Calculated properties

DFT-PBEsol gives monoclinic NbMo$_3$N$_4$ [#10] (uniaxial strain ∥ [001]: -1%) an atomic volume of 9.9 Å3/atom.